Task: estimate the r²SCAN result for HfV2B4 in Immm, #71.
Answer: reflectance (450 nm) 47 %, reflectance (550 nm) 51 %, reflectance (633 nm) 54 % and reflectance (650 nm) 55 %

Q: What does r²SCAN give for MgPd6Sn in P4/mmm, #123?
A: The field gradient Vzz (Mg) is -0.25 ×10²¹ V/m², the field gradient's asymmetry (Mg) is 0.00, the quadrupole coupling size (Mg) is 1.20 MHz, the highest NQR line (Mg) is 0.360 MHz, the field gradient Vzz (Sn) is 1.83 ×10²¹ V/m² and the field gradient's asymmetry (Sn) is 0.00.

Q: What does r²SCAN give for Mg2InSn3 in P4/mmm, #123?
A: The electrons per atom (filled shells, In 5s) is 1.5, the band centre from the Fermi level (filled shells, In 5s) is -4.16 eV, the electrons per atom (filled shells, In 5p) is 1.5, the band centre from the Fermi level (filled shells, In 5p) is -3.96 eV, the electrons per atom (filled shells, Sn 5s) is 1.7 and the band centre from the Fermi level (filled shells, Sn 5s) is -6.94 eV.

Q: What does r²SCAN give for CeRu2Si2 in I4/mmm, #139?
A: The site moments (Ce) is 0.83 μB.